DFT results

compound, symmetry, system, theory, remark, result
ordered Hg0.75Zn0.25Te, "Pm, #6", -2.4% uniaxial strain along [100], r2SCAN, -, "energy relative to the unstrained structure 3.760 meV per atom; uniaxial stress (+ tensile, − compressive) -1.486 GPa"
ferroelectric LiTaO3, -, +3% biaxial strain in the (0001) plane, PBEsol, -, energy relative to the unstrained structure 12.07 meV per atom; half-trace of the in-plane stress tensor (compression negative) 6.213 GPa
Bi3SbS4Br4, "P1, #1", +2.4% biaxial strain in the (100) plane, rVV10, -, energy relative to the unstrained structure 4.693 meV per atom; half-trace of the in-plane stress tensor (compression negative) 1.045 GPa
RbCaSbI6, P312, +1.5% biaxial strain in the (0001) plane, LDA, doubtful: it relaxed to a cell whose proportions differ from the given one's by over 8%, energy relative to the unstrained structure 1.596 meV per atom; half-trace of the in-plane stress tensor (compression negative) 0.412 GPa
Cd2ZnTe3, "P3m1, #156", "+1% biaxial strain in the (0001) plane, other dimensions held", Stillinger-Weber (force field), -, energy relative to the unstrained structure 2.218 meV per atom; half-trace of the in-plane stress tensor (compression negative) 1.100 GPa
RaAlInTe4, I222, +2.4% uniaxial strain along [100], PBEsol, -, "energy relative to the unstrained structure 2.912 meV per atom; uniaxial stress (+ tensile, − compressive) 1.073 GPa"
Mg2AlGa3O8, R-3m, +3% shear strain between [11-20] and [1-100], MS1, -, energy relative to the unstrained structure 3.235 meV per atom; shear stress σs 3.212 GPa
Sc6Ga2N, "Fm-3m, #225", +0.5% biaxial strain in the (001) plane, PET-OMat-S (machine-learned potential), -, energy relative to the unstrained structure 0.490 meV per atom; half-trace of the in-plane stress tensor (compression negative) 0.808 GPa